Within SevenNet-0 (machine-learned potential), tetragonal Sr₄Zr₂SnPbO₁₂ (P4/m, tetragonal) (remark: doubtful: the cell and its end members may not have kept one structure) is found to have an energy of mixing from Sr2ZrSnO6 and Sr2ZrPbO6 in the P4/mbm structure of 5.857 meV/atom.